Q: What does HSEsol give for SnC in P6₃/mmc, hexagonal?
A: The computed band gap Eg is 0.5 eV.

Q: What does LDA give for CoAuS₂ in R3̄m, rhombohedral?
A: The computed band gap Eg is 0.2 eV.

Q: What does HSE06@PBE give for Sb2O3 in Cmcm?
A: The computed band gap Eg is 2.2 eV.
Experimentally, Sb2O3 (senarmontite, Fd-3m) has a band gap of 4.2 eV.

Task: estimate the r2SCAN result for Sn5Pb4Si3 in P3m1 (-1.5% biaxial strain in the (11-20) plane).
Answer: computed band gap Eg 0.0 eV

Task: estimate the r2SCAN result for NiMnCoFe₃ in P4mm, tetragonal (+1.6% (001) biaxial strain).
Answer: computed band gap Eg 0.0 eV

Q: What does SCAN+rVV10 give for Zr₂La₂O₇ in C2/m, monoclinic?
A: The computed band gap Eg is 4.4 eV.

Q: What does HSE06+D3 give for C₁₆H₁₀ZnN₄O₂ in P1̄, triclinic?
A: The computed band gap Eg is 3.5 eV.

Q: What does optB88-vdW+U give for C₅H₁₂Cl₂N₄OZn in P1̄, triclinic?
A: The computed band gap Eg is 4.3 eV.

Task: estimate the HSE06 result for RbRuO3 in R-3m (on the lattice of KRuO3).
Answer: computed band gap Eg 0.0 eV

Q: What does PBE0 give for CdRb₂Si in Cmcm, orthorhombic?
A: The computed band gap Eg is 1.2 eV.

Task: estimate the LDA result for BiSe2 in C2/m.
Answer: computed band gap Eg 0.6 eV

Q: What does HSE06 give for CdPb₃Te₄ in R3̄m, rhombohedral?
A: The computed band gap Eg is 0.8 eV.

Task: estimate the PBEsol result for A-type La₂O₃.
Answer: computed band gap Eg 3.8 eV
When it is measured, the band gap is 5.8 eV (hexagonal).

Task: estimate the HSE06 result for C₄H₄As₈ in P2₁/c, monoclinic.
Answer: computed band gap Eg 1.0 eV

Q: What does r2SCAN give for LiAg₈ in P3̄m1, trigonal (-0.75% axial strain in the [0001] direction)?
A: The computed band gap Eg is 0.0 eV.

Q: What does HSE06 give for SnRb₂Cl₄ in C2/m, monoclinic (remark: doubtful: it relaxed to a cell whose proportions differ from the given one's by over 8%)?
A: The computed band gap Eg is 3.6 eV.

Q: What does HSE06 give for CdNi₃ in Pmm2, orthorhombic (with the lattice vectors of Ni₃Ag)?
A: The computed band gap Eg is 0.0 eV.

Task: estimate the HSE06+D3 result for SeO2 in Pmc21.
Answer: computed band gap Eg 5.2 eV

Q: What does GW (G₀W₀@r²SCAN) give for C10H2F4O2S in P-1 (at 4 GPa)?
A: The computed band gap Eg is 5.3 eV.

Task: estimate the MS0 result for Pb3Sn3S4Se2 in P3m1 (-1% uniaxial strain along [11-20]) (remark: doubtful: the cells may differ in a second way, such as a distortion that only some of them made, so their differences needn't come from the stated change).
Answer: computed band gap Eg 0.3 eV

Task: estimate the PBEsol+U+SOC result for NpBr₃ in P6₃/m, hexagonal (+2.4% (0001) biaxial strain).
Answer: computed band gap Eg 2.7 eV

Task: estimate the PBEsol result for CdLiCsSe₂ in C2, monoclinic (remark: doubtful: it relaxed to a cell whose proportions differ from the given one's by over 8%).
Answer: computed band gap Eg 1.7 eV

Q: What does HSE06 give for Al₄Cu₂Ir in Cmmm, orthorhombic (pressure: 3 GPa)?
A: The computed band gap Eg is 0.0 eV.

Task: estimate the PBEsol result for Zr₂Ba₂N₅ in P4/mmm, tetragonal.
Answer: computed band gap Eg 0.0 eV